Q: What does PBE0-D3(BJ)//ωB97M-V give for the gas-phase reaction PH2Cl → PH + HCl (remark: not checked against measurements; the products need a change of spin)?
A: The one-step enthalpic barrier at 298 K is 286.8 kJ/mol.

Task: estimate the ωB97M-V//r2SCAN+rVV10 result for the reaction O-H* + Ru(EtCp)(NC4H4) → O-Ru(EtCp)* + pyrrole (Ru(EtCp)(NC4H4) = (ethylcyclopentadienyl)(pyrrolyl)ruthenium) at a full inhibitor layer of (dimethylamino)trimethylsilane (bound by SiMe3(NMe2) + H* → SiC3H9* + C2H7N; 0.7 per nm²) on methyl-terminated amorphous SiO2 with residual OH (2.8 Si-CH3 and 1.4 OH per nm²), a model of SiOCH (A = 1.45 nm² per cell) (remark: not checked against measurements; from a constrained structure, not a true saddle; one patch of a glass that a learned potential made; the slab may have a lower form; the true top may be higher).
Answer: apparent activation energy relative to the separated reactants 0.34 eV, surface reaction barrier starting from the adsorbed state 1.13 eV and change in transition-state energy due to the inhibitor (inhibited − uninhibited, most favorable site on each) 0.07 eV

Task: estimate the HSE06 (relaxed in HSE06) result for H_i in a-In-Ga-Zn-O (In:Ga:Zn = 2:1:3) (independent structural model 4 with 162 atoms) (remark: a learned potential made the glass; not checked against measurements; the RPA puts such levels lower in energy).
Answer: Ec − E(+1/-1) between the ground-state sites of the two charge states (q = -1: hydride only) -1.04 eV and trap depth below EC of the (+1/-1) level, with the energetically preferred site taken for each charge -0.67 eV

Task: estimate the HSE06 on r2SCAN geometries result for an In atom (bonded to 6 O; 2.52 Å from the defect) at interstitial H (charge +1; as a hydroxyl; nearest metals In at 2.5 Å, In at 2.5 Å, In at 2.6 Å, In at 2.7 Å and In at 2.8 Å) in amorphous In2O3 (remark: such values missed their lab check, which had only other elements; a learned potential made the glass).
Answer: nuclear quadrupole interaction constant C_Q(¹¹⁵In) 129 MHz

Task: estimate the optB88-vdW//r2SCAN+rVV10 result for the reaction HfCp(NMe2)3 → C11H22HfN3* + H* (by C-H scission; HfCp(NMe2)3 = (cyclopentadienyl)tris(dimethylamido)hafnium) at a full inhibitor layer of pyridine (bound by pyridine → C5H4N* + ½ H2; 4.7 per nm²) on bare Cu(111) (1.48 nm² cell) (remark: not checked against measurements; the inhibitors move aside, over an unknown barrier).
Answer: apparent activation energy relative to the separated reactants 1.98 eV, surface reaction barrier starting from the adsorbed state 2.80 eV and change in transition-state energy due to the inhibitor (inhibited − uninhibited, most favorable site on each) 2.52 eV

Task: estimate the rev-vdW-DF2 result for the reaction ScCl* → Sc* + Cl* on Al/Sc-terminated Al3Sc(111) precovered with 13.8 Al per nm² (in-plane cell area 1.16 nm²) (remark: this method missed its lab check on clean surfaces' barriers).
Answer: energy barrier for the surface reaction from the adsorbed initial state 1.30 eV, Ea of the reverse step, with the products adsorbed apart as the reference 0.08 eV and transition-state destabilisation relative to the clean surface, both energies referenced to the gas (positive = less stable) 0.74 eV

Task: estimate the transition-state theory on optB88-vdW//r2SCAN+rVV10 result for HfI4 adsorbed on a full inhibitor layer of butanal (bound by butanal → C4H7O* + ½ H2; 4.0 per nm²), less one molecule per cell, on clean (110) surface of tungsten (1.48 nm² supercell, gas pressure 10 Pa) (remark: not checked against measurements; with estimated vibrations).
Answer: lg θeq for molecular adsorption at 250 °C, with no reactions considered 0.0

Q: What does HSE06 + Boltzmann transport with a constant mean free path give for Mo (r2SCAN-optimized geometry) (remark: the same calculation in r2SCAN missed its lab check; the mean Hall coefficient's sign depends on the scattering that is assumed)?
A: The 295 K ordinary Hall coeff. (low field, − for electrons, + for holes) is -0.046 ×10⁻¹⁰ m³/C.

Q: What does DFT-PBEsol give for the band of the skeletal bend at CH bonded to two C and Ru (mixed with the antisymmetric Ru-C stretch of CH bonded to two C and Ru; 2 modes per cell) at the reacting site after the step Si-H* + RuCp2 → Si-Ru(C5H5)* + CpH on H-terminated Si(100)-(2×1) (one H per dimer atom) (in-plane cell area of 1.2 nm²) (remark: not checked against measurements; the product may have lower forms; rough, from few k-points)?
A: The absolute IR intensity A per cell (E ∥ surface, both directions summed) is 220 km/mol.

Q: What does scalar-relativistic r2SCAN give for an isolated system of one neutral yttrium atom and one neutral indium atom (lowest-lying state found, central collision (b = 0), energy in the centre-of-mass frame) (remark: not checked against measurements)?
A: The classical turning point at 1 eV is 2.243 Å, the classical turning point at 3 eV is 2.081 Å, the classical turning point at 10 eV is 1.809 Å, the classical turning point at 30 eV is 1.519 Å, the classical turning point at 100 eV is 1.198 Å and the classical turning point at 300 eV is 0.934 Å.

Task: estimate the r2SCAN with HSE06 band edges result for a Fe interstitial defect (Fe_i) in O2 Zr1 (space group P4_2/nmc) (remark: a lower state may be missing; less sure for a partly filled d or f shell; the host's gap may be too narrow).
Answer: (4+/3+) CTL above the VBM 1.94 eV, (4+/3+) CTL below the CBM 3.77 eV, (3+/2+) CTL above the VBM 2.64 eV, (3+/2+) CTL below the CBM 3.07 eV, (2+/+) CTL above the VBM 3.12 eV and (2+/+) CTL below the CBM 2.59 eV

Q: What does detailed balance with unit sticking on r2SCAN+rVV10//rev-vdW-DF2 give for CH3CH(CH3)CHC(CH3)CH3 adsorbed on Ru(10-11) (remark: the same calculation in rev-vdW-DF2 missed its lab check on binding energies)?
A: The log10 k_des(200 °C) in s⁻¹ is -1.3, the log10 k_des(300 °C) in s⁻¹ is 2.2 and the log10 k_des(400 °C) in s⁻¹ is 4.7.

Task: estimate the DFT-r2SCAN result for an O atom (bonded to 1 In, 1 Ga and 1 Zn at 1.81 to 2.15 Å) in amorphous In-Ga-Zn oxide (In:Ga:Zn = 1:1:4) (defect-free, quenched sample 3) (remark: such values missed their lab check; a learned potential made the glass).
Answer: NQCC C_Q for ¹⁷O 4.75 MHz and electric-field-gradient (EFG) asymmetry η 0.58

Q: What does DFT-r2SCAN give for an O atom (bonded to 3 Ga; 2.76 Å from the defect) at interstitial H (charge -1; as a hydroxyl; nearest metals Ga at 2.4 Å, Ga at 2.6 Å, Ga at 2.7 Å, Ga at 2.8 Å and Ga at 2.9 Å) in amorphous Ga2O3 (remark: such values missed their lab check; a learned potential made the glass; metals trap two of the electrons, and in HSE06 such forms are almost never as stable as charge +1; includes a lasting rearrangement of the glass)?
A: The NQCC C_Q for ¹⁷O is 5.12 MHz and the electric-field-gradient (EFG) asymmetry η is 0.43.

Q: What does DFT-r2SCAN give for Si migration by the vacancy mechanism in WC (space group P-6m2) (on C's site, paired with a vacancy of C)?
A: The q_Bader(Si) at the transition state is 0.27 e, the local magnetic moment on Si in the transition state is 0.0 Bohr magnetons, the V_rel (saddle point) is 10.5 Å3, the nearest silicon-tungsten distance at the transition state is 2.31 Å and the nearest silicon-carbon distance at the transition state is 2.87 Å.

Q: What does ωB97M-V//ωB97X-D3(BJ) give for the gas-phase dissociative electron attachment e⁻ + TiF2(OH)2 → TiF2(OH) + OH⁻ (remark: not checked against measurements)?
A: The 0 K thermochemical threshold energy is 2.69 eV.

Task: estimate the PBEsol ΔSCF on r2SCAN+rVV10 geometries result for an O atom (bonded to H and C, and to Mg of the surface; donating an H bond to O) of intact adsorbed acetylacetone (enol) on clean (100)-oriented MgO surface (areal coverage of 0.71 per square nanometer) (remark: not checked against measurements; at best metastable, as a reacted form is lower; less sure, as electrons probably drifted into a level that the hole pulls down).
Answer: core-level O 1s binding-energy shift (relative to O bonded to H and C in gaseous Hacac) -0.16 eV

Q: What does ωB97M-V//ωB97X-D3(BJ) give for gaseous Pt(CO)(NH3) (name: ammine(carbonyl)platinum) (remark: not checked against measurements)?
A: The adiabatic IE is 7.58 eV.

Task: estimate the DFT-PBEsol result for gallium-doped wurtzite Al0.83Sc0.17N (16.7% of cation sites) (no applied stress, one quasirandom Al32Sc8Ga8N48 supercell, single-domain homogeneous reversal by way of the h-BN-type structure) (remark: the same calculation in r2SCAN+rVV10 missed its lab check; real films switch at far lower fields).
Answer: theoretical intrinsic coercivity from the steepest slope of the polarization-reversal path, forward 21.4 MV/cm and intrinsic switching field from the maximum slope of the energy path, backward 21.2 MV/cm

Q: What does rev-vdW-DF2 give for a 4-layer stack of InSe in AbbA BccB AbbA BccB stacking (registry given bottom first, anions in caps) (remark: not checked against measurements)?
A: The valence-band maximum (VBM) vs. vacuum above the slab is -5.631 eV and the EC − E_vac,top is -5.037 eV.

Task: estimate the LAK on r2SCAN geometries result for an O atom (bonded to 2 In and 1 Ga; to 2 In and 2 Ga without the defect; 2.81 Å from the defect) at an O vacancy (charge +2; the missing O was bonded to 1 In, 1 Ga and 1 Zn; nearest metals In at 2.4 Å, Zn at 2.5 Å, Ga at 3.0 Å, Ga at 3.4 Å and Zn at 3.8 Å) in amorphous InGaZnO4 of low density (4.75 g/cm³) (remark: such values missed their lab check; a learned potential made the glass; includes a lasting rearrangement of the glass).
Answer: NQCC C_Q for ¹⁷O 4.17 MHz

Task: estimate the r2SCAN-D4//ωB97X-D3(BJ) result for the gas-phase dissociative ionization e⁻ + Se(vinyl)2 → Se(vinyl) + C2H3⁺ + 2 e⁻ (remark: not checked against measurements).
Answer: 0 K thermochemical threshold energy 11.59 eV

Task: estimate the scalar-relativistic r2SCAN result for an isolated system of one neutral hydrogen atom and one neutral sodium atom (lowest-energy electronic solution found).
Answer: highest occupied molecular orbital energy at a separation of 1.2 Å -4.47 eV, highest occupied molecular orbital energy at a separation of 1.3 Å -4.47 eV and highest occupied molecular orbital energy at a separation of 1.4 Å -4.46 eV

Task: estimate the r2SCAN + T-matrix and Boltzmann transport result for a Be atom occupying a Si lattice site (BeSi) in 3C-SiC (charge state -2, free-carrier scattering neglected, defect concentration 1 × 10²⁰ cm⁻³, T = 300 K, RTA) (remark: this method missed its lab check on dopants that give free carriers; the defect's scattering is probably a little low; the change in the bonds probably reaches beyond the atoms calculated).
Answer: frequency up to which the spectral thermal conductivity integrates to 50% of κ_lat 4.5 THz and phonon MFP at 50% thermal conductivity accumulation 780 nm